compound; symmetry; system; functional; remark; result
Fe-Sn compound Fe₈Sn; No. 139; (001) slab, 7.1 Å film; PBEsol; -; "electronic density of states near the Fermi level (within about 0.2 eV) 1.017 states/eV per atom; spin polarisation of the electronic states near the Fermi level -44.54 %; largest single-site spin moment (m_max) 2.777 Bohr magnetons"
yttrium iron fluoride (YFeF₆); -; Fe-site Co (Co_Fe) in a sheet, 25% Co; HSE12; -; "theoretical largest spacing between adjacent energy levels near the Fermi level 5.551 eV; theoretical energy gap between occupied and unoccupied states 5.551 eV; M_tot per cell 15 Bohr magnetons; largest single-site spin moment (m_max) 4.400 Bohr magnetons"
Y-Au-Al compound YAu₂Al₂; No. 139; neutral interstitial O atom (Oᵢ), 25-atom cell, from the pure elements; r2SCAN; -; defect formation energy -2.6 eV
In₅Al₂PAs₆; No. 44; neutral interstitial H atom (Hᵢ), 28-atom cell, from the pure elements; r2SCAN+rVV10; doubtful: it includes the strain energy of another functional's geometry; defect formation energy 1.9 eV
Hf2SSe3; P21/m; sheet, 1 layer; r2SCAN+D3(BJ); -; formation energy from the elements -1.6 eV per atom
calcium cadmium iodide (Ca₂CdI₆); No. 12; 2D form, 1 layer; r2SCAN+D3(BJ); -; conduction band minimum below the vacuum level 3.6 eV
Mo-Pt compound MoPt₃; No. 47; (110) slab, 4.5 Å film; HSE06; doubtful: it includes the strain energy of another functional's geometry; surface energy γ 1.9 J m⁻²
Cd₂ZnSeTe₂; No. 156; Te-site Sb (Sb_Te) (site 3 of 4), 1 in 16; HSE06; doubtful; "M_tot per cell 0.000 Bohr magnetons; largest single-site spin moment (m_max) 0.000 Bohr magnetons"